* tetragonal MgZn2HgTe4 [I-42m]: PBEsol mixing energy relative to MgZn3Te4 and MgHg3Te4 in the I-42m structure 5.115 meV/atom